Computed values

Sn3(P2O7)2 [P-1] / r2SCAN+rVV10 / mean atoms-in-molecules (AIM) charge on Sn: 1.97 e / mean atoms-in-molecules (AIM) charge on P: 3.90 e / mean atoms-in-molecules (AIM) charge on O: -1.54 e
lithium thallium protactinium selenide LiTl2PaSe4 [P2/m] / r2SCAN+rVV10 / mean atoms-in-molecules (AIM) charge on Li: 0.90 e / mean atoms-in-molecules (AIM) charge on Tl: 0.55 e / mean atoms-in-molecules (AIM) charge on Pa: 2.13 e / mean atoms-in-molecules (AIM) charge on Se: -1.04 e
cesium potassium magnesium hydride Cs2KMg2H7 [I4/mmm] / DFT (r2SCAN) / mean atoms-in-molecules (AIM) charge on Cs: 0.74 e / mean atoms-in-molecules (AIM) charge on K: 0.80 e / mean atoms-in-molecules (AIM) charge on Mg: 1.65 e / mean atoms-in-molecules (AIM) charge on H: -0.80 e
rubidium lead chromium bromide Rb3PbCr2Br9 [Cm] / r2SCAN+U+rVV10 / mean atoms-in-molecules (AIM) charge on Rb: 0.88 e / mean atoms-in-molecules (AIM) charge on Pb: 1.18 e / mean atoms-in-molecules (AIM) charge on Cr: 1.29 e / mean atoms-in-molecules (AIM) charge on Br: -0.71 e
Sr6Ca2Co5Fe3O24 [P1] / r2SCAN+U / mean atoms-in-molecules (AIM) charge on Sr: 1.63 e / mean atoms-in-molecules (AIM) charge on Ca: 1.64 e / mean atoms-in-molecules (AIM) charge on Co: 1.75 e / mean atoms-in-molecules (AIM) charge on Fe: 1.96 e / mean atoms-in-molecules (AIM) charge on O: -1.15 e
indium chromium chloride In4CrCl6 [P4/mnc] / r2SCAN+U+rVV10 / mean atoms-in-molecules (AIM) charge on In: 0.78 e / mean atoms-in-molecules (AIM) charge on Cr: 1.39 e / mean atoms-in-molecules (AIM) charge on Cl: -0.75 e
indium antimonide In3Sb2 [P-3m1] / r2SCAN+rVV10 / mean atoms-in-molecules (AIM) charge on In: 0.39 e / mean atoms-in-molecules (AIM) charge on Sb: -0.58 e
Ba2Cu2AsP [P-6m2] / DFT (r2SCAN) / mean atoms-in-molecules (AIM) charge on Ba: 1.30 e / mean atoms-in-molecules (AIM) charge on Cu: -0.04 e / mean atoms-in-molecules (AIM) charge on As: -1.21 e / mean atoms-in-molecules (AIM) charge on P: -1.31 e
Ti5Mn4Pd [P4/mmm] / DFT (r2SCAN) / mean atoms-in-molecules (AIM) charge on Ti: 1.17 e / mean atoms-in-molecules (AIM) charge on Mn: -1.14 e / mean atoms-in-molecules (AIM) charge on Pd: -1.29 e
eitelite Na2Mg(CO3)2 / DFT (r2SCAN) / mean atoms-in-molecules (AIM) charge on Na: 0.89 e / mean atoms-in-molecules (AIM) charge on Mg: 1.78 e / mean atoms-in-molecules (AIM) charge on C: 2.38 e / mean atoms-in-molecules (AIM) charge on O: -1.39 e
yttrium nickel telluride Y12Ni6Te [Im-3] / DFT (r2SCAN) / mean atoms-in-molecules (AIM) charge on Ni: -1.96 e / mean atoms-in-molecules (AIM) charge on Te: -1.73 e
Sc6Mn2Zn [Immm] / DFT (r2SCAN) / mean atoms-in-molecules (AIM) charge on Sc: 1.09 e / mean atoms-in-molecules (AIM) charge on Mn: -2.10 e / mean atoms-in-molecules (AIM) charge on Zn: -2.35 e
Y2MgCo2 intermetallic [C2/c] / DFT (r2SCAN) / mean atoms-in-molecules (AIM) charge on Y: 1.44 e / mean atoms-in-molecules (AIM) charge on Mg: 1.20 e / mean atoms-in-molecules (AIM) charge on Co: -2.04 e
sodium oxide Na2O2 [P-62m] / DFT (r2SCAN) / mean atoms-in-molecules (AIM) charge on Na: 0.86 e / mean atoms-in-molecules (AIM) charge on O: -0.86 e
Ag5PS4Cl2 [Amm2] / DFT (r2SCAN) / mean atoms-in-molecules (AIM) charge on Ag: 0.51 e / mean atoms-in-molecules (AIM) charge on P: 1.39 e / mean atoms-in-molecules (AIM) charge on S: -0.68 e / mean atoms-in-molecules (AIM) charge on Cl: -0.61 e
Sc2TaAg [P4/mmm] / DFT (r2SCAN) / mean atoms-in-molecules (AIM) charge on Sc: 1.35 e / mean atoms-in-molecules (AIM) charge on Ta: -1.46 e / mean atoms-in-molecules (AIM) charge on Ag: -1.24 e
Ba5Au4Zn [P4/mmm] / DFT (r2SCAN) / mean atoms-in-molecules (AIM) charge on Ba: 1.20 e / mean atoms-in-molecules (AIM) charge on Au: -1.25 e / mean atoms-in-molecules (AIM) charge on Zn: -1.01 e
La3Cu4Sn4 intermetallic [Immm] / DFT (r2SCAN) / mean atoms-in-molecules (AIM) charge on La: 1.44 e / mean atoms-in-molecules (AIM) charge on Cu: -0.32 e / mean atoms-in-molecules (AIM) charge on Sn: -0.76 e
Rb2CrCl3F [Immm] / r2SCAN+U+rVV10 / mean atoms-in-molecules (AIM) charge on Rb: 0.85 e / mean atoms-in-molecules (AIM) charge on Cr: 1.51 e / mean atoms-in-molecules (AIM) charge on Cl: -0.81 e / mean atoms-in-molecules (AIM) charge on F: -0.81 e
potassium thallium fluoride KTlF3 [P-1] / DFT (r2SCAN) / mean atoms-in-molecules (AIM) charge on K: 0.90 e / mean atoms-in-molecules (AIM) charge on Tl: 1.39 e / mean atoms-in-molecules (AIM) charge on F: -0.77 e
C2H6NO4RbS2 [P21/c] / r2SCAN+rVV10 / mean atoms-in-molecules (AIM) charge on Rb: 0.91 e / mean atoms-in-molecules (AIM) charge on C: -0.22 e / mean atoms-in-molecules (AIM) charge on O: -1.41 e / mean atoms-in-molecules (AIM) charge on N: -1.79 e / mean atoms-in-molecules (AIM) charge on H: 0.10 e / mean atoms-in-molecules (AIM) charge on S: 3.17 e
C10H22N4O10 [C2] / r2SCAN+rVV10 / mean atoms-in-molecules (AIM) charge on C: 0.69 e / mean atoms-in-molecules (AIM) charge on H: 0.49 e / mean atoms-in-molecules (AIM) charge on O: -1.28 e / mean atoms-in-molecules (AIM) charge on N: -1.23 e
Zr2NiIr3Si4 [P-4m2] / DFT (r2SCAN) / mean atoms-in-molecules (AIM) charge on Zr: 1.77 e / mean atoms-in-molecules (AIM) charge on Ni: -0.31 e / mean atoms-in-molecules (AIM) charge on Ir: -2.51 e / mean atoms-in-molecules (AIM) charge on Si: 1.08 e
Ag3(PF6)Br2 [C2/m] / DFT (r2SCAN) / mean atoms-in-molecules (AIM) charge on Ag: 0.61 e / mean atoms-in-molecules (AIM) charge on P: 3.99 e / mean atoms-in-molecules (AIM) charge on Br: -0.42 e / mean atoms-in-molecules (AIM) charge on F: -0.83 e
Ir4Ga3Al intermetallic [P4/mmm] / DFT (r2SCAN) / mean atoms-in-molecules (AIM) charge on Ir: -1.23 e / mean atoms-in-molecules (AIM) charge on Ga: 0.88 e / mean atoms-in-molecules (AIM) charge on Al: 2.28 e
Sr5Pu5O18 [P-1] / r2SCAN+U / mean atoms-in-molecules (AIM) charge on Sr: 1.64 e / mean atoms-in-molecules (AIM) charge on Pu: 2.60 e / mean atoms-in-molecules (AIM) charge on O: -1.18 e
copper cobalt oxide CuCo2O4 [I41/amd] / r2SCAN+U / mean atoms-in-molecules (AIM) charge on Cu: 1.23 e / mean atoms-in-molecules (AIM) charge on Co: 1.51 e / mean atoms-in-molecules (AIM) charge on O: -1.06 e
Ba3InSi [C2/m] / DFT (r2SCAN) / mean atoms-in-molecules (AIM) charge on Ba: 0.96 e / mean atoms-in-molecules (AIM) charge on In: -1.60 e / mean atoms-in-molecules (AIM) charge on Si: -1.18 e
Mg16PdAl12 [Cm] / DFT (r2SCAN) / mean atoms-in-molecules (AIM) charge on Mg: 1.41 e / mean atoms-in-molecules (AIM) charge on Pd: -2.97 e / mean atoms-in-molecules (AIM) charge on Al: -1.63 e
Ta4GaC2S [P-6m2] / DFT (r2SCAN) / mean atoms-in-molecules (AIM) charge on Ta: 1.53 e / mean atoms-in-molecules (AIM) charge on Ga: -0.73 e / mean atoms-in-molecules (AIM) charge on C: -2.03 e / mean atoms-in-molecules (AIM) charge on S: -1.32 e
Y4CTeSe2 [P2/m] / DFT (r2SCAN) / mean atoms-in-molecules (AIM) charge on Y: 1.74 e / mean atoms-in-molecules (AIM) charge on C: -2.42 e / mean atoms-in-molecules (AIM) charge on Te: -1.46 e / mean atoms-in-molecules (AIM) charge on Se: -1.54 e
GeO2 [R32] / DFT (r2SCAN) / mean atoms-in-molecules (AIM) charge on Ge: 2.56 e / mean atoms-in-molecules (AIM) charge on O: -1.28 e